Calculated properties

With PBE, we obtain for GaAl2N3 [P3m1] (+0.5% biaxial strain in the (0001) plane) a V/N of 11 Å³/atom.